Simulation summary

Calculations on ilmenite-type NiTiO₃ (0001) (thickness t = 13.8 Å) with PET-OMat-S (machine-learned potential) yield a γ_surf of 1.76 J/m^2. Calculations on NaCl-type SnSe (1 1 0) (thickness t = 8.4 Å) with r²SCAN yield a γ_surf of 0.16 J/m^2. Calculations on the (001) surface of MgO (Fm-3m) (10.5 Å film) with PET-OMat-S (machine-learned potential) yield a γ_surf of 0.89 J/m^2. In experiments on the (001) surface of MgO (Fm-3m), the surface energy is 1.2 J/m² ((001) face, extrapolated to 0 K, cleavage or contact angle). Calculations on TaWMo (1 0 0) (Fmm2, No. 42) (thickness t = 4.8 Å) with PET-OMat-S (machine-learned potential) yield a γ_surf of 3.25 J/m^2. Calculations on delta-AuSn (11-20) (thickness t = 4.3 Å) with LDA yield a γ_surf of 0.76 J/m^2. With EAM (force field), we obtain for Cu (1 1 1) (thickness t = 6.2 Å) a γ_surf of 1.24 J/m^2. Experimentally, Cu (Fm-3m) has a mean surface energy of 1.78 J/m². With PBE, we obtain for AgGaO₂ (11-20) (P3m1, No. 156) (thickness t = 9.6 Å) (remark: doubtful: the cells may differ in a second way, such as a distortion that only some of them made, so their differences needn't come from the stated change) a γ_surf of 0.02 J/m^2. With PBEsol, we obtain for TaNbO₅ (0 1 0) (Cm, No. 8) (thickness t = 5.8 Å) a γ_surf of 0.72 J/m^2. Calculations on TiTaWMo (0 1 0) (Cmm2, No. 35) (thickness t = 6.8 Å) with SevenNet-l3i5 (machine-learned potential) yield a γ_surf of 2.13 J/m^2. Calculations on hexagonal CsCdBr₃ (10-10) (thickness t = 19.8 Å) with LDA (remark: doubtful: it includes the strain energy of another functional's geometry) yield a γ_surf of 0.13 J/m^2. Calculations on CdZn₂S₂Se (1 0 0) (Imm2, No. 44) (thickness t = 3.9 Å) with AM05 (remark: doubtful: it includes the strain energy of another functional's geometry) yield a γ_surf of 0.34 J/m^2. Calculations on ZnCdO₂ (1 1 0) (P4/mmm, No. 123) (thickness t = 6.9 Å) with PBE yield a γ_surf of 0.40 J/m^2. Calculations on HfOTe (11-20) (P3m1, No. 156) (thickness t = 5.3 Å) with r²SCAN (remark: doubtful: it includes the strain energy of another functional's geometry) yield a γ_surf of 0.52 J/m^2. Calculations on AlGaAs₂ (0 1 0) (Cm, No. 8) (thickness t = 9.9 Å) with rSCAN (remark: doubtful: it includes the strain energy of another functional's geometry) yield a γ_surf of 0.70 J/m^2. With PBEsol, we obtain for ScNbSiGe (0 1 0) (Pmc2₁, No. 26) (thickness t = 15.5 Å) a γ_surf of 2.35 J/m^2. Calculations on GaBSb₂ (11-20) (R3m, No. 160) (thickness t = 4.0 Å) with PBEsol yield a γ_surf of 0.49 J/m^2. Calculations on La₂ScInO₆ (0 1 0) (P2₁/c, No. 14) (thickness t = 5.9 Å) with r2SCAN+rVV10 (remark: doubtful: it includes the strain energy of another functional's geometry) yield a γ_surf of 1.39 J/m^2. Calculations on Hf₂Al₃ (1 0 0) (Fdd2, No. 43) (thickness t = 7.1 Å) with r²SCAN yield a γ_surf of 1.93 J/m^2. Calculations on WCr₂Si₆ (0 0 1) (C222, No. 21) (thickness t = 19.2 Å) with PBE (remark: doubtful: it includes the strain energy of another functional's geometry) yield a γ_surf of 1.86 J/m^2. With LDA, we obtain for fcc Li (1 1 0) (thickness t = 6.1 Å) a γ_surf of 0.59 J/m^2. Calculations on ZrMoN₂ (11-20) (P-6m2, No. 187) (thickness t = 8.8 Å) with PET-OMAD-S (machine-learned potential) yield a γ_surf of 2.31 J/m^2. Calculations on the (10-10) surface of w-BN (P63mc) (6.6 Å film) with PET-OMat-S (machine-learned potential) yield a γ_surf of -0.59 J/m^2. With PBEsol, we obtain for 2H-AlP (10-10) (thickness t = 10.0 Å) (remark: doubtful: it includes the strain energy of another functional's geometry) a γ_surf of 0.88 J/m^2. With PBE, we obtain for PbSnSTe (11-20) (R3m, No. 160) (thickness t = 6.6 Å) a γ_surf of 0.33 J/m^2.